Computed values

rev-vdW-DF2//r2SCAN+rVV10 predicts that bis(N,N'-diisopropylacetamidinato)manganese adsorbed on α-cristobalite SiO2(101) with 4.9 single silanols per nm² (coverage 0.61 per nm², reacted: MnC16H36N4 (with H2 from the surface, on O), 2 Mn-N bonds opened) (remark: the same calculation in r2SCAN+rVV10 missed its lab check; other products may be lower) has an energy change on reactive adsorption of the gas-phase molecule (negative if exothermic) of -3.05 eV. r2SCAN+rVV10 predicts that AlHMe2 adsorbed on bare Si(100), with buckled dimers (p(2×2)) (coverage 0.85 per nm², reacted: split into AlCH4 (on Si) and CH3 (on Si), 1 Al-C bond opened) (remark: this method missed its lab check; counts from the monomer, though the vapour can be largely dimers; other products may be lower) has an energy change on reactive adsorption of the gas-phase molecule (negative if exothermic) of -3.10 eV. rev-vdW-DF2//r2SCAN+rVV10 predicts that NF3 on fluorinated m-HfO2(001) (7.6 bridging F/nm²) (coverage 0.95 per nm², reacted: split into NO (with O from the surface, unbound) and 3 × F (on Hf), 3 F-N bonds opened) (remark: not checked against measurements; one of several forms of this termination; the surface is metastable, as it has a lower form; other products may be lower) has an energy change on reactive adsorption of the gas-phase molecule (negative if exothermic) of -4.59 eV.